DFT (r2SCAN) predicts that tetragonal Ga2CuAsS2 (space group I-4m2, #119) has a mass density of 4.74 g/cc, an E_hull (compound itself excluded from the hull) of 39 meV/atom and a cohesive energy of 3.65 eV/atom.
r2SCAN+rVV10 gives YAlTe3 (space group Ama2) a mass density of 4.58 g/cc, an E_hull (compound itself excluded from the hull) of 38 meV/atom and a cohesive energy of 4.19 eV/atom.
DFT (r2SCAN) predicts that Fe5Ge (space group P-3m1) has a mass density of 8.16 g/cc, an E_hull (compound itself excluded from the hull) of 8 meV/atom, a cohesive energy of 4.59 eV/atom and a total density of states (TDOS) at EF of 0.60 per eV per atom.
DFT (r2SCAN) gives monoclinic Be2Ge2AsP3 (space group C2, #5) a mass density of 3.81 g/cc, an E_hull (compound itself excluded from the hull) of 4 meV/atom and a cohesive energy of 3.86 eV/atom.
DFT (r2SCAN) predicts that tetragonal Al5Fe (space group I4/mcm, #140) has a mass density of 3.37 g/cc, an E_hull (compound itself excluded from the hull) of 53 meV/atom, a cohesive energy of 3.87 eV/atom and a total density of states (TDOS) at EF of 0.32 per eV per atom.
DFT (r2SCAN) predicts that monoclinic InZnAg4 (space group C2/m, #12) has a mass density of 9.64 g/cc, an E_hull (compound itself excluded from the hull) of 31 meV/atom and a total density of states (TDOS) at EF of 0.22 per eV per atom.
DFT (r2SCAN) gives SrRhBi2 (space group Cmcm) a mass density of 8.78 g/cc, an E_hull (compound itself excluded from the hull) of 40 meV/atom, a cohesive energy of 3.50 eV/atom and a total density of states (TDOS) at EF of 0.39 per eV per atom.
When KGdW2O8 (C2/c) is measured, the density is 7.3 g/cm³ (monoclinic). r2SCAN+U predicts that alpha-potassium gadolinium tungstate has a mass density of 7.14 g/cc and an E_hull (compound itself excluded from the hull) of -42 meV/atom.
Experimentally, ZnIn2S4 (layered hexagonal) has a density of 4.38 g/cm³. r2SCAN+rVV10 predicts that ZnIn2S4 (space group R3m) has a mass density of 4.42 g/cc, an E_hull (compound itself excluded from the hull) of 78 meV/atom and a cohesive energy of 3.51 eV/atom.
DFT (r2SCAN) predicts that TiFeCo2 (space group Fm-3m) has a mass density of 7.46 g/cc, an E_hull (compound itself excluded from the hull) of 7 meV/atom, a cohesive energy of 5.01 eV/atom and a total density of states (TDOS) at EF of 0.46 per eV per atom.
DFT (r2SCAN) predicts that trigonal Ga5Ru6Ge (space group P-3m1, #164) has a mass density of 10.54 g/cc, an E_hull (compound itself excluded from the hull) of 0 meV/atom, a cohesive energy of 4.98 eV/atom and a total density of states (TDOS) at EF of 0.82 per eV per atom.
Measurements on Si3N4 (P63/m) find a density of 3.2 g/cm³ (β, whisker). Measurements on Si3N4 (α, P31c) find a cohesive energy of 3993.2 kJ/mol. DFT (r2SCAN) gives β-silicon nitride (space group P63/m, #176) a mass density of 3.20 g/cc, an E_hull (compound itself excluded from the hull) of -500 meV/atom and a cohesive energy of 6.02 eV/atom.
r2SCAN+U predicts that monoclinic FeMgCaNaSi4O12 (space group C2, #5) has a mass density of 3.42 g/cc and an E_hull (compound itself excluded from the hull) of 0 meV/atom.
DFT (r2SCAN) predicts that orthorhombic Pd2K3O4 (space group Cmcm, #63) has a mass density of 4.12 g/cc, an E_hull (compound itself excluded from the hull) of -40 meV/atom, a cohesive energy of 3.62 eV/atom and a total density of states (TDOS) at EF of 0.32 per eV per atom.
DFT (r2SCAN) predicts that tetragonal Ni8BaP4 (space group I4/m, #87) has a mass density of 6.93 g/cc, an E_hull (compound itself excluded from the hull) of 5 meV/atom, a cohesive energy of 4.74 eV/atom and a total density of states (TDOS) at EF of 0.57 per eV per atom.
r2SCAN+rVV10 gives tetragonal AlZn2AgSe4 (space group I-42m, #121) a mass density of 5.17 g/cc, an E_hull (compound itself excluded from the hull) of 10 meV/atom and a cohesive energy of 3.40 eV/atom.
r2SCAN+rVV10 gives trigonal Nb3TeI7 (space group P3m1, #156) a mass density of 6.07 g/cc, an E_hull (compound itself excluded from the hull) of -39 meV/atom and a cohesive energy of 3.67 eV/atom.
Experiment gives PbClF (P4/nmm) a density of 7.12 g/cm³ (matlockite, measured specific gravity). DFT (r2SCAN) predicts that matlockite (lead chlorofluoride) has a mass density of 7.09 g/cc, an E_hull (compound itself excluded from the hull) of -41 meV/atom and a cohesive energy of 3.70 eV/atom.
r2SCAN+rVV10 gives cubic CdDy2Te4 (space group Fd-3m, #227) a mass density of 6.44 g/cc and an E_hull (compound itself excluded from the hull) of 22 meV/atom.
DFT (r2SCAN) predicts that trigonal dititanium carbide (space group R-3m, #166) (no spin) has a mass density of 4.52 g/cc, a cohesive energy of 6.38 eV/atom and a total density of states (TDOS) at EF of 0.675 per eV per atom.
DFT (r2SCAN) gives Ba4Fe2Se4I5 (space group I4/m) a mass density of 5.08 g/cc, an E_hull (compound itself excluded from the hull) of -29 meV/atom and a cohesive energy of 3.95 eV/atom.
DFT-PBEsol gives hexagonal AuYSi (space group P63mc, #186) a mass density of 8.72 g/cc, an E_hull (compound itself excluded from the hull) of -21 meV/atom and a total density of states (TDOS) at EF of 0.45 per eV per atom.
DFT (r2SCAN) gives orthorhombic Sc5Si4 (space group Cmce, #64) a mass density of 3.22 g/cc, an E_hull (compound itself excluded from the hull) of 45 meV/atom, a cohesive energy of 5.11 eV/atom and a total density of states (TDOS) at EF of 0.41 per eV per atom.
DFT (r2SCAN) predicts that monoclinic Al8W3 (space group C2/m, #12) has a mass density of 7.77 g/cc, an E_hull (compound itself excluded from the hull) of -6 meV/atom, a cohesive energy of 4.99 eV/atom and a total density of states (TDOS) at EF of 0.06 per eV per atom.
DFT (r2SCAN) predicts that cubic ThBa6O8 (space group Fm-3m, #225) has a mass density of 5.93 g/cc, an E_hull (compound itself excluded from the hull) of 32 meV/atom and a cohesive energy of 5.75 eV/atom.
DFT (r2SCAN) gives triclinic MgMoO4·H2O (space group P-1, #2) a mass density of 3.17 g/cc, an E_hull (compound itself excluded from the hull) of -11 meV/atom and a cohesive energy of 4.93 eV/atom.
DFT (r2SCAN) predicts that Nb3C2 (space group R-3m) has a mass density of 7.75 g/cc, an E_hull (compound itself excluded from the hull) of 16 meV/atom, a cohesive energy of 7.54 eV/atom and a total density of states (TDOS) at EF of 0.34 per eV per atom.
r2SCAN+rVV10 gives monoclinic In2Cu2Te3S (space group C2, #5) a mass density of 5.86 g/cc, an E_hull (compound itself excluded from the hull) of 20 meV/atom and a cohesive energy of 3.41 eV/atom.
DFT (r2SCAN) predicts that thallium molybdenum purple bronze (Mo6TlO17) has a mass density of 4.68 g/cc, an E_hull (compound itself excluded from the hull) of -10 meV/atom, a cohesive energy of 5.57 eV/atom and a total density of states (TDOS) at EF of 0.11 per eV per atom.
DFT (r2SCAN) gives MAB phase manganese aluminum boride a mass density of 5.49 g/cc, an E_hull (compound itself excluded from the hull) of -12 meV/atom, a cohesive energy of 4.88 eV/atom and a total density of states (TDOS) at EF of 0.36 per eV per atom.
r2SCAN+U predicts that monoclinic vanadium(III) sulfate (V2(SO4)3) (space group P21/c, #14) has a mass density of 3.09 g/cc and an E_hull (compound itself excluded from the hull) of -71 meV/atom.
DFT (r2SCAN) predicts that monoclinic NiSr2 (space group C2/m, #12) has a mass density of 3.45 g/cc, an E_hull (compound itself excluded from the hull) of 26 meV/atom, a cohesive energy of 2.74 eV/atom and a total density of states (TDOS) at EF of 0.70 per eV per atom.